An O atom (bonded to 3 In and 1 Ga; 3.02 Å from the defect) at interstitial H (charge -1; as a hydroxyl; nearest metals Ga at 2.5 Å, In at 2.7 Å, Ga at 2.7 Å, In at 2.9 Å and Ga at 3.1 Å) in amorphous oxide with a metal composition of In:Ga:Zn = 3:1:1 was studied in r2SCAN (remark: such values missed their lab check; a learned potential made the glass; it may ionize in a larger cell; metals trap two of the electrons, and in HSE06 such forms are almost never as stable as charge +1; includes a lasting rearrangement of the glass), where its nuclear quadrupole coupling constant C_Q of ¹⁷O equals 2.61 MHz and its η (EFG) equals 0.69.
Within HSE06 on r2SCAN geometries, an O atom (bonded to 3 In; to 4 In without the defect; 3.00 Å from the defect) at an O vacancy with one H 2.3 Å away (charge -1; as H on metal; the missing O was bonded to 2 In and 2 Ga; the metals nearest to the vacant site are In at 1.8 Å, Ga at 2.2 Å, In at 2.4 Å, Ga at 2.4 Å and In at 2.8 Å) in amorphous In-Ga-Zn oxide (In:Ga:Zn = 3:2:1) (remark: such values missed their lab check; a learned potential made the glass; metals trap two of the electrons, and in HSE06 such forms are almost never as stable as charge +1) is found to have a nuclear quadrupole coupling constant C_Q of ¹⁷O of 3.57 MHz.
An O atom (bonded to 2 In and 2 Ga; 3.21 Å from the defect) at an O vacancy (charge 0; the missing O was bonded to 1 In and 2 Ga; nearest metals Ga at 1.5 Å, In at 1.8 Å, Ga at 2.3 Å, Ga at 3.2 Å and Ga at 3.4 Å) in amorphous In-Ga oxide (In:Ga = 1:5) was studied in HSE06 on r2SCAN geometries (remark: such values missed their lab check; a learned potential made the glass), where its nuclear quadrupole coupling constant C_Q of ¹⁷O equals -2.00 MHz.
An O atom (bonded to 1 In and 2 Ga at 1.87 to 2.29 Å) in amorphous indium-gallium oxide (2:1 In:Ga) (undefected host, quenched structure no. 8) was studied in r2SCAN (remark: such values missed their lab check; a learned potential made the glass), where its nuclear quadrupole coupling constant C_Q of ¹⁷O equals 2.37 MHz and its η (EFG) equals 0.41.
Within r2SCAN, an O atom (bonded to 3 Ga; 3.14 Å from the defect) at an O vacancy holding one H (charge -1; as H on metal; the missing O was bonded to 1 In, 1 Ga and 1 Zn; nearest metals Ga at 1.7 Å, In at 2.0 Å, Zn at 2.2 Å, Ga at 3.2 Å and Ga at 3.7 Å) in amorphous oxide with a metal composition of In:Ga:Zn = 1:4:1 (remark: such values missed their lab check; a learned potential made the glass; metals trap two of the electrons, and in HSE06 such forms are almost never as stable as charge +1) is found to have a nuclear quadrupole coupling constant C_Q of ¹⁷O of 4.36 MHz and a η (EFG) of 0.52.
Within HSE06 on r2SCAN geometries, an O atom (bonded to 4 Zn; 3.91 Å from the defect) at an O vacancy (charge 0; the missing O was bonded to 4 Zn; nearest metals Zn at 1.6 Å, Zn at 1.8 Å, Zn at 1.9 Å, Zn at 2.1 Å and Zn at 3.5 Å) in amorphous In-Zn oxide (In:Zn = 1:3) (remark: such values missed their lab check; a learned potential made the glass) is found to have a nuclear quadrupole coupling constant C_Q of ¹⁷O of -1.96 MHz.
An O atom (bonded to 3 In; to 3 In and 1 Zn without the defect; 3.21 Å from the defect) at an O vacancy (charge 0; the missing O was bonded to 1 In and 3 Zn; nearest metals Zn at 1.6 Å, Zn at 2.1 Å, Zn at 2.3 Å, In at 2.6 Å and Zn at 3.3 Å) in amorphous indium-zinc oxide (1:5 In:Zn) was studied in LAK on r2SCAN geometries (remark: such values missed their lab check; a learned potential made the glass; the sign means little, as η is near 1), where its nuclear quadrupole coupling constant C_Q of ¹⁷O equals 3.67 MHz.
Within LAK on r2SCAN geometries, an O atom (bonded to 2 In and 1 Ga; 3.89 Å from the defect) at interstitial H (charge +1; as a hydroxyl; nearest metals Ga at 2.2 Å, In at 2.6 Å, In at 2.6 Å, In at 2.7 Å and In at 2.7 Å) in amorphous indium-gallium oxide (3:1 In:Ga) (remark: such values missed their lab check; a learned potential made the glass) is found to have a nuclear quadrupole coupling constant C_Q of ¹⁷O of 3.62 MHz.
Within r2SCAN, an O atom (bonded to 1 Ga and 2 Zn; 2.80 Å from the defect) at an O vacancy with one H 2.1 Å away (charge -1; as H on metal; the missing O was bonded to 1 Ga and 2 Zn; the metals nearest to the vacant site are Zn at 1.4 Å, Ga at 1.6 Å, Zn at 2.8 Å, Zn at 3.4 Å and Zn at 3.6 Å) in amorphous InGaZnO4 (remark: such values missed their lab check; a learned potential made the glass; metals trap two of the electrons, and in HSE06 such forms are almost never as stable as charge +1) is found to have a nuclear quadrupole coupling constant C_Q of ¹⁷O of -3.91 MHz and a η (EFG) of 0.61.
Within HSE06 on r2SCAN geometries, an O atom (neighbours In at 2.11 Å (which has 5 O), In at 2.14 Å (6 O), In at 2.18 Å (5 O); 3.76 Å from the defect) at an O vacancy with one H 2.5 Å away (charge -1; as H on metal; the missing O was bonded to 3 In; the metals nearest to the vacant site are In at 1.7 Å, In at 2.0 Å, In at 2.5 Å, In at 3.3 Å and In at 4.0 Å) in non-crystalline In2O3 (remark: such values missed their lab check; a learned potential made the glass; it may ionize in a larger cell; metals trap two of the electrons, and in HSE06 such forms are almost never as stable as charge +1) is found to have a nuclear quadrupole coupling constant C_Q of ¹⁷O of 5.12 MHz and a η (EFG) of 0.54.
Within LAK on r2SCAN geometries, an O atom (bonded to 2 In and 1 Zn; to 3 In and 1 Zn without the defect; 3.00 Å from the defect) at an O vacancy holding one H (charge +1; as H on metal; the missing O was bonded to 1 In and 3 Zn; nearest metals Zn at 1.9 Å, Zn at 1.9 Å, In at 2.4 Å, Zn at 2.8 Å and In at 3.0 Å) in amorphous indium-zinc oxide (1:2 In:Zn) (remark: such values missed their lab check; a learned potential made the glass; includes a lasting rearrangement of the glass) is found to have a nuclear quadrupole coupling constant C_Q of ¹⁷O of -3.41 MHz.
Within LAK on r2SCAN geometries, an O atom (bonded to 3 In; 3.12 Å from the defect) at two interstitial H from a split H2 (charge 0; as one H on metal and a hydroxyl; the metals nearest to either H are Zn at 1.6 Å, Zn at 2.4 Å, In at 2.5 Å, Zn at 2.6 Å and In at 2.7 Å) in amorphous indium-zinc oxide (2:1 In:Zn) (remark: such values missed their lab check; a learned potential made the glass) is found to have a nuclear quadrupole coupling constant C_Q of ¹⁷O of 4.07 MHz.
An O atom (bonded to 2 Ga and 1 Zn at 1.84 to 1.97 Å) in amorphous oxide with a metal composition of In:Ga:Zn = 2:1:3 (undefected host, quenched structure no. 4) was studied in HSE06 on r2SCAN geometries (remark: such values missed their lab check; a learned potential made the glass), where its nuclear quadrupole coupling constant C_Q of ¹⁷O equals 4.93 MHz.
An O atom (bonded to 4 In; 2.25 Å from the defect) at interstitial H (charge -1; as H on metal; nearest metals In at 1.8 Å, In at 2.1 Å, In at 2.8 Å, Ga at 3.1 Å and In at 3.2 Å) in amorphous oxide with a metal composition of In:Ga:Zn = 2:1:1 was studied in LAK on r2SCAN geometries (remark: such values missed their lab check; a learned potential made the glass; usually not the lowest form at this charge), where its nuclear quadrupole coupling constant C_Q of ¹⁷O equals 2.00 MHz.
An O atom (bonded to 2 In and 1 Ga; 3.17 Å from the defect) at an O vacancy holding two H (charge +2; as one H on metal and a hydroxyl; the missing O was bonded to 1 In and 2 Ga; nearest metals Ga at 1.9 Å, In at 1.9 Å, Ga at 3.1 Å, Ga at 3.2 Å and Ga at 3.6 Å) in amorphous oxide with a metal composition of In:Ga:Zn = 2:3:1 was studied in LAK on r2SCAN geometries (remark: such values missed their lab check; a learned potential made the glass; includes a lasting rearrangement of the glass), where its nuclear quadrupole coupling constant C_Q of ¹⁷O equals 5.03 MHz.
Within HSE06 on r2SCAN geometries, an O atom (bonded to 2 Ga and 1 Zn; to 3 Ga without the defect; 2.49 Å from the defect) at interstitial H (charge -1; as a hydroxyl; nearest metals Zn at 2.3 Å, Ga at 2.4 Å, Zn at 2.9 Å, Ga at 2.9 Å and Ga at 3.1 Å) in amorphous gallium-zinc oxide (2:1 Ga:Zn) (remark: such values missed their lab check; a learned potential made the glass; metals trap two of the electrons; includes a lasting rearrangement of the glass; the sign means little, as η is near 1) is found to have a nuclear quadrupole coupling constant C_Q of ¹⁷O of -4.44 MHz.